First-principles data

According to r2SCAN on HSE06 geometries, O on N's site next to O on N's site in wurtzite AlN (P63mc) (charge +1, spin 1/2, about Cs symmetry, nucleus: Al with 2 N at 1.88 to 1.91 Å and 2 O at 1.99 to 2.00 Å, with the most spin) (remark: this charge is never the stable one) has a ²⁷Al nuclear quadrupole coupling constant (NQCC) of 12.9 MHz and a Voronoi atomic spin population ρ of 0.261 electrons. At the r2SCAN on HSE06 geometries level, the tantalum interstitial (Ta_i) in sapphire (Al2O3) (charge 0, spin 1/2, about C1 symmetry, nucleus: Al with 5 O at 1.78 to 2.06 Å, 2.31 Å from the atom with the most spin) shows a ²⁷Al nuclear quadrupole coupling constant (NQCC) of -12.2 MHz and a Voronoi atomic spin population ρ of 0.013 electrons.